DFT results

## trigonal MgHg2Te3 (P3m1), Bi_Te center (site 3 of 6), site fraction 1/18
MACE-MPA-0+D3(BJ) (machine-learned potential) results
ΔE_sub: 1.31 eV

## rhombohedral Zr4NbNi5Sn5 (R3m), Ge_Sn center (site 5 of 5), site fraction 1/15
PBEsol results
ΔE_sub: -0.13 eV

## Mg2InSbN4 (Pmn21), Ge substituting for Sb, 1 in 4
PBEsol results
ΔE_sub: 0.41 eV

## rhombohedral In6Sn (R-3), Pb_Sn center, site fraction 1/5
PBEsol results
ΔE_sub: 0.09 eV